compound  system  theory  remark  result
tetragonal polymorph of HfO$_{2}$ (P42/nmc) with 3.12% of its cation sites taken by Si and 3.12% by Sn  fully relaxed, single Hf$_{30}$SiSnO$_{64}$ SQS  LDA  the same calculation in r2SCAN+rVV10 missed its lab check; the tetragonal cell is distorted, and is tetragonal only on average  orientationally averaged static dielectric constant, clamped cell 29.4; lowest eigenvalue of the clamped static dielectric tensor 19.4; median principal value of the static relative permittivity tensor, constant strain 31.5; largest principal static ε$_{r}$ at constant strain 37.4
polar orthorhombic (Pca21) HfO$_{2}$ with Mg on 6.25% of the cation sites and compensating vacancies on 3.12% of the O sites  (001)-oriented film at 0% biaxial strain, single Hf$_{30}$Mg$_{2}$O$_{62}$ special quasirandom structure  r2SCAN  not checked against measurements  orientationally averaged static dielectric constant, clamped cell 21.2; ε$_{zz}$^S (static, z along the film normal) 22.7; ⟨ε$_{∞}$⟩ 4.57; low-frequency dielectric constant along [100], the long axis, at constant strain 18.7; clamped static relative permittivity along b 22.2; clamped static relative permittivity along the polar axis c 22.7
monoclinic (P21/c) HfO2 with Ba on 3.12% of the cation sites and compensating vacancies on 1.56% of the O sites  clamped to the polar phase's (001) plane at -2% biaxial strain, in its own lowest orientation, one quasi-random Hf31BaO63 cell  PBEsol  not checked against measurements  orientationally averaged static dielectric constant, clamped cell 17.7; static permittivity normal to the film at fixed strain, with its long axis along the film's normal and its twofold axis in the film's plane 15.5; ⟨ε$_{∞}$⟩ 4.99; lowest eigenvalue of the clamped static dielectric tensor 15.0; median principal value of the static relative permittivity tensor, constant strain 18.8; largest principal static ε$_{r}$ at constant strain 19.3
Zr-doped tetragonal HfO$_{2}$ (P42/nmc, 25% cation substitution) with dopants sequentially filling adjacent cation planes perpendicular to the a axis of the polar phase  relaxed lattice, Hf$_{24}$Zr$_{8}$O$_{64}$ simulation cell  LDA  the same calculation in r2SCAN+rVV10 missed its lab check; functionals disagree widely  orientationally averaged static dielectric constant, clamped cell 51.6; lowest eigenvalue of the clamped static dielectric tensor 18.6; median principal value of the static relative permittivity tensor, constant strain 67.2; largest principal static ε$_{r}$ at constant strain 69.0
Mg/Ta-substituted CaTiO$_{3}$ in the perovskite structure (1 Ti-site Mg and 2 Ti-site Ta per 8 f.u.)  most stable configuration found, fully relaxed, P1 symmetry, pseudocubic a ≤ b ≤ c, clamped single-domain values at 0 K  r2SCAN+rVV10 with PBEsol's Born charges and ε∞  this method missed its lab check; the cell is polar, so this may be a frozen ferroelectric's response; r2SCAN+rVV10 overestimates undoped CaTiO3's permittivity  mean static dielectric constant ε$_{0}$ 116; a-axis static dielectric constant 129; b-axis static k value 165; static permittivity ε$_{c}$ 54.3
Be-doped rock-salt MgO (1 Be replacing Mg in 16 formula units)  (111) film clamped to the lattice of NbN, space group Cm, pseudocubic axes a ≤ b ≤ c, single domain at 0 K and fixed strain  PBEsol  the same calculation in r2SCAN+rVV10 missed its lab check; r2SCAN+rVV10 misses the rise in permittivity seen in real (Be,Mg)O films  mean static dielectric constant ε$_{0}$ 12.8; static out-of-plane permittivity 12.5; a-axis static dielectric constant 12.4; b-axis static k value 13.0; static permittivity ε$_{c}$ 13.0
tetragonal (P42/nmc) Hf0.5Zr0.5O2 with Ca on 6.25% of the cation sites and compensating vacancies on 3.12% of the O sites  clamped to the polar phase's (111) plane at +2% biaxial strain, in its own lowest orientation, one quasi-random Hf15Zr15Ca2O62 cell  r2SCAN  the same calculation in r2SCAN+rVV10 missed its lab check; the tetragonal cell is distorted, and is tetragonal only on average  orientationally averaged static dielectric constant, clamped cell 31.4; static permittivity normal to the film at fixed strain, with its fourfold axis at about 55° to the film's normal 26.9; lowest eigenvalue of the clamped static dielectric tensor 24.4; median principal value of the static relative permittivity tensor, constant strain 30.2; largest principal static ε$_{r}$ at constant strain 39.6
polar orthorhombic (Pca21) HfO2 with Cd on 6.25% of the cation sites and compensating vacancies on 3.12% of the O sites  stress-free, one quasi-random Hf30Cd2O62 cell  r2SCAN  -  orientationally averaged static dielectric constant, clamped cell 21.1; low-frequency dielectric constant along [100], the long axis, at constant strain 19.2; clamped static relative permittivity along b 22.1; clamped static relative permittivity along the polar axis c 22.0